DFT results

Ga4As3P (P-43m), (100) surface, ending in half a plane of Ga over 2 As, from the bulk band edges by HSE06 -> ionization energy 4.97 eV
BaNd2CoO5 (Immm), (013) surface, ending in CoO over O, from the bulk band edges by HSE06 (remark: 4f levels left out) -> ionization energy 4.76 eV
Bi2TlCl7 (P-1, No. 2), (010)-oriented surface, Cl-terminated, with Cl and Cl beneath, from the bulk band edges by HSE06 -> ionization energy 7.91 eV
breyite (calcium metasilicate) (P-1, No. 2), (100)-oriented surface, terminated by O (out of CaO), with O, Ca (out of CaO) and SiO beneath, from the bulk band edges by HSE06 -> ionization energy 8.58 eV